Simulation summary

InSnBi [I41md] by r2SCAN+rVV10 -> hyperbolic bandwidth 0.00 eV, chroma C* 2, CIELAB lightness 73.4, redness (a*) 2, yellowness (b*) -2, plasma energy (minimum over polarisation directions) 1.70 eV
ScB3O6 [Ibam], temperature: 300 by r²SCAN -> max. principal κL (300 K, BTE, r2SCAN) 9.85 W m-1 K-1, average lattice thermal conductivity κL at room temperature without isotope scattering (Boltzmann transport equation, r2SCAN) 7.34 W m-1 K-1, τ_4ph⁻¹/τ_tot⁻¹ for heat-carrying modes (r2SCAN-BTE, T = 300 K) 9.2 %, κ-weighted median phonon MFP (r2SCAN, BTE, 300 K) 16.7 nm, lattice thermal conductivity κa at room temperature from r2SCAN BTE calculations 6.24 W m-1 K-1, b-axis lattice thermal conductivity at room temperature from the Boltzmann transport equation with r2SCAN 5.49 W m-1 K-1